DFT results

Compound	Space group	System	Functional	Remark	Direction-averaged hole mass m_h (harmonic mean) [m0]
Al2BN3	P3m1, No. 156	at 4 GPa	GGA-PBE	-	0.845
Cs2LiGaH4F2	C2/m, No. 12	uniaxially strained by -2% along [001]	DFT-LDA	doubtful	0.698